First-principles data

[GGA-PBE] Hf2SiGe [#47] (remark: doubtful: it includes the strain energy of another functional's geometry): formation energy = -0.4 eV per atom
[AM05] TiCo6Ge3Si3 [P3m1] (remark: doubtful: it includes the strain energy of another functional's geometry): formation energy = -0.5 eV per atom